First-principles data

Task: estimate the r²SCAN result for fluorite-type FeSi₂.
Answer: D(E) averaged from about 0.2 eV below to about 0.2 eV above E_F 0.763 states/eV per atom, average electron speed at the Fermi level 4.017 10⁵ m/s, spin polarization near the Fermi level -63.03 % and largest local magnetic moment (spin contribution) 1.094 Bohr magnetons

Task: estimate the r²SCAN result for HfP in Fm3̄m.
Answer: D(E) averaged from about 0.2 eV below to about 0.2 eV above E_F 0.403 states/eV per atom and average electron speed at the Fermi level 9.121 10⁵ m/s

Task: estimate the PW91 result for RbCuAlN₂ in P4̄m2 (biaxial ε_∥ = +0.5%, (001) plane) (remark: doubtful: the run may have ended in a false, metastable or unconverged electronic or spin state).
Answer: D(E) averaged from about 0.2 eV below to about 0.2 eV above E_F 0.675 states/eV per atom and largest local magnetic moment (spin contribution) 0.000 Bohr magnetons

Q: What does r²SCAN give for ordered PdSi₀.₂₅Ge₀.₇₅ in Pm (10 GPa)?
A: The D(E) averaged from about 0.2 eV below to about 0.2 eV above E_F is 0.227 states/eV per atom.